Compound; Case; Method; Remark; d_TS(Ti-Cl), breaking bond [Å]; Absolute value of the transition-state imaginary frequency, frozen slab [cm⁻¹]; Total net Bader charge of the adsorbed species in the TS geometry [e]; ΔZPE‡ (forward) [eV]
the reaction TiCl3* → TiCl2* + Cl* on Si-terminated C54-TiSi2(111) precovered with 13.2 Si per nm²; 1.36 nm² cell; rev-vdW-DF2; the search may have missed a lower arrangement of the layer; 2.85; 35; -0.23; -0.01